TiO2-terminated tetragonal SrTiO3(001), initially clean, with 9.9 HCl nm⁻² adsorbed, 1.21 nm^2 surface supercell by r2SCAN+rVV10 (remark: a rebuilt layer, which a real surface needn't reach) => shift of the vacuum level from the unmodified surface (against the potential deep in the slab) 1.73 eV